Calculated properties

Crystal & Theory & Remark & Result \\
\hline
non-crystalline La2O3-SiO2-Al2O3 (30.2 mol% La2O3 and 13.7 mol% Al2O3, balance SiO2) & a learned potential & - & density 4.311 g/cm^3; number density of atoms 68.92 atoms/nm³; coordination number averaged over all cations 5.394 \\
amorphous Co50Fe40Zr10 & DFT-r2SCAN & a learned potential made the glass & density 8.079 g/cm^3; mean coordination number ⟨r⟩ 12.6; average bond length d_avg 2.616 Å; formation energy 0.0118 eV/atom \\
non-crystalline SiO2-B2O3-Li2O (29.3 mol% B2O3 and 4 mol% Li2O, balance SiO2) & DFT-r2SCAN & a learned potential made the glass & static dielectric constant 3.86 \\
non-crystalline Ga2O3-In2O3-WO3 (18.2 mol% WO3 and 10 mol% In2O3, balance Ga2O3) & r²SCAN+rVV10 & a learned potential made the glass & density 5.710 g/cm^3; E 104 GPa; average number of nearest neighbors per cation 4.73; average bond length d_avg 1.919 Å; formation energy -2.01 eV/atom \\